Computed values

Task: estimate the r2SCAN+rVV10 result for tricarbonyl(2,3-dimethylbutadiene)ruthenium adsorbed on bare TiN(100) surface (1.16 nm² cell).
Answer: closest O···Ti contact, O of the molecule to Ti of the surface 2.14 Å, closest C···Ti contact, C of the molecule to Ti of the surface 2.27 Å, largest C-O bond stretch on adsorption 6 % and Bader charge of the adsorbate -1.29 e

Task: estimate the r2SCAN+rVV10 result for trimethoxy(propyl)silane adsorbed on bare C54-TiSi2(001) (1.57 nm² cell) (remark: a lower, reacted state exists; includes a rearrangement of the surface; the slab has a lower form).
Answer: closest O···Ti contact, O of the molecule to Ti of the surface 2.01 Å, nearest molecule-to-surface Si-Si distance 2.43 Å, largest Si-O bond stretch on adsorption 16 % and Bader charge of the adsorbate -0.62 e